Crystal  Space group  Method  Result
ScIr2Al intermetallic  P4/mmm  r²SCAN  magnitude of the Ir quadrupole coupling constant 184 MHz; highest-frequency Ir NQR line 92.3 MHz
MgTaRhIr  I-4m2  r²SCAN  magnitude of the Ta quadrupole coupling constant 207 MHz; highest-frequency Ta NQR line 44.4 MHz; electric field gradient Vzz at Rh -0.13 ×10²¹ V/m²; electric field gradient Vzz at Ir 4.64 ×10²¹ V/m²; EFG asymmetry parameter η at the Ir site 0.00
AuCsSe3Si  C2/m  r²SCAN+rVV10  magnitude of the Au quadrupole coupling constant 692 MHz; highest-frequency Au NQR line 346 MHz
Ca2PdAuAl4 intermetallic  Amm2  r²SCAN  magnitude of the Au quadrupole coupling constant 166 MHz; highest-frequency Au NQR line 86.6 MHz
scandium iridium boride (ScIrB4)  Pbam  r²SCAN  magnitude of the Ir quadrupole coupling constant 72.6 MHz; highest-frequency Ir NQR line 38.2 MHz
La2Au intermetallic  I4/mcm  r²SCAN  magnitude of the Au quadrupole coupling constant 98.6 MHz; highest-frequency Au NQR line 49.3 MHz
Pd3AuSb6Te2  R-3  r²SCAN  magnitude of the Au quadrupole coupling constant 31.5 MHz; highest-frequency Au NQR line 15.7 MHz
europium iridium germanide (EuIrGe2)  Cmcm  r²SCAN  magnitude of the Ir quadrupole coupling constant 120 MHz; highest-frequency Ir NQR line 65.8 MHz
rubidium mercury titanium bromide (RbHg2TiBr8)  P-1  r²SCAN+U+rVV10  magnitude of the Hg quadrupole coupling constant 295 MHz; highest-frequency Hg NQR line 156 MHz
BaAu4As3  P4/mmm  r²SCAN  magnitude of the Au quadrupole coupling constant 80.3 MHz; highest-frequency Au NQR line 42.3 MHz
calcium iridium arsenide (CaIrAs)  Cmcm  r²SCAN  magnitude of the Ir quadrupole coupling constant 234 MHz; highest-frequency Ir NQR line 125 MHz
Br8Hg2KSe  P-1  r²SCAN+rVV10  magnitude of the Hg quadrupole coupling constant 474 MHz; highest-frequency Hg NQR line 237 MHz
SrAu3Bi3 intermetallic  P6_3/m  r²SCAN+rVV10  magnitude of the Au quadrupole coupling constant 292 MHz; highest-frequency Au NQR line 148 MHz
TiIrPtAl intermetallic  I-4m2  r²SCAN  magnitude of the Ir quadrupole coupling constant 151 MHz; highest-frequency Ir NQR line 75.7 MHz; electric field gradient Vzz at Pt 2.09 ×10²¹ V/m²; EFG asymmetry parameter η at the Pt site 0.00
Mg4AuZn intermetallic  I422  r²SCAN  magnitude of the Au quadrupole coupling constant 133 MHz; highest-frequency Au NQR line 66.4 MHz
scandium iridium gold carbide (Sc2IrAuC)  P4/mmm  r²SCAN  magnitude of the Ir quadrupole coupling constant 1254 MHz; highest-frequency Ir NQR line 627 MHz; electric field gradient Vzz at Au -4.75 ×10²¹ V/m²; EFG asymmetry parameter η at the Au site 0.00; magnitude of the Au quadrupole coupling constant 62.8 MHz; highest-frequency Au NQR line 31.4 MHz